{"formula": "surface reaction Ru(C₆H₆)(chd)(ads) → Ru(C₆H₆)(ads) + chd(ads) on Ru(0001)", "case": "chd: 1,3-cyclohexadiene", "xc": "rev-vdW-DF2", "remark": "this method missed its lab check; the path may rise further; only an estimate, as no saddle converged", "transition-state energy relative to the adsorbed reactant [eV]": 1.48, "apparent activation barrier, referenced to the gas-phase reactant [eV]": -0.28}
{"formula": "bond scission of adsorbed CHNH that gives CNH* and H* on molybdenum (111)", "xc": "RPBE//rev-vdW-DF2", "transition-state energy relative to the adsorbed reactant [eV]": 0.33}
{"formula": "the reaction CH3NH2* → CH3* + NH2* on Al/Rh-terminated RhAl(110)", "xc": "optB88-vdW//rev-vdW-DF2", "remark": "the same calculation in rev-vdW-DF2 missed its lab check", "transition-state energy relative to the adsorbed reactant [eV]": 2.03, "apparent activation barrier, referenced to the gas-phase reactant [eV]": 0.92}
{"formula": "reaction Rh(acac)3* → Rh(CH3C(O)CHC(CH2)O)(acac)2* + H* on Rh(111) precovered with 5.1 O per nm²", "case": "1.57 nm² cell, acac: acetylacetonate", "xc": "r2SCAN+rVV10//rev-vdW-DF2", "remark": "the same calculation in rev-vdW-DF2 missed its lab check on clean surfaces' barriers; the slab's lower magnetic state isn't used", "transition-state energy relative to the adsorbed reactant [eV]": 0.29, "change in apparent activation energy relative to the clean surface, both measured from the gas phase [eV]": 0.66}
{"formula": "reaction Ir(MeCp)(cod)* → Ir(cod)* + (MeCp)* on Ir(111)", "case": "cod: 1,5-cyclooctadiene", "xc": "r2SCAN+rVV10//rev-vdW-DF2", "remark": "the same calculation in rev-vdW-DF2 missed its lab check; the saddle is mainly another motion than the bond's breaking", "transition-state energy relative to the adsorbed reactant [eV]": 0.91, "apparent activation barrier, referenced to the gas-phase reactant [eV]": -0.73}